Calculated properties

According to rev-vdW-DF2 on r2SCAN+rVV10 geometries, one Zr atom on free-standing graphene with a divacancy whose 4 rim atoms are replaced by N (remark: not checked against measurements; leaving the opening costs more) has a barrier to cross the sheet from its landing position of 1.39 eV.
According to optB88-vdW//r2SCAN+rVV10, the reaction BuSH → SBu* + H* (by S-H scission; BuSH = butanethiol) on bare Pnma-NiSi(010) (b < a, c) (1.13 nm² of surface per supercell) (remark: r2SCAN+rVV10 missed its lab check on barriers; the slab has a lower form) has an activation energy E_a referenced to the adsorbed state of 0.03 eV and an apparent barrier (transition state vs. separated reactants) of -1.18 eV.